| Compound | Symmetry | System | Theory | Remark | ²⁷Al isotropic hyperfine coupling constant [MHz] | ²⁷Al anisotropic hyperfine constant b (A∥ = a + 2b) [MHz] |
|---|---|---|---|---|---|---|
| wurtzite AlN | - | Mo-on-Al substitution, charge +1, spin 1, about C3v symmetry, nucleus: Al with 4 N at 1.86 to 1.92 Å, 3.0 Å from the atom with the most spin, mean of 3 alike | PBEsol on HSE06 geometries | the isotropic part lacks core polarization | 18.3 | 1.05 |
| alpha-Al$_2$O$_3$ | R$\bar{3}$c | Co at an interstitial site, charge 0, spin 1/2, about C1 symmetry, nucleus: Al with 5 O at 1.81 to 2.22 Å and 1 Co at 2.07 Å, 2.07 Å from the atom with the most spin | DD-PBE0 on HSE06 geometries | this charge is never the stable one; the isotropic part lacks core polarization | -468 | -12.2 |